α-quartz silica, H(i)–Al(Si) pair, charge 0, atom: O with 1 H at 0.98 Å, 1 Si at 1.69 Å and 1 Al at 1.89 Å, 1.0 Å from the defect by r2SCAN ΔSCF (remark: such values missed their lab check) → O 1s core-electron binding energy shift (ΔCEBE) relative to the pristine lattice 2.04 eV, initial-state contribution to the O 1s core-level shift relative to the perfect crystal 1.79 eV, screening contribution to the O 1s binding-energy shift with respect to the pristine crystal 0.25 eV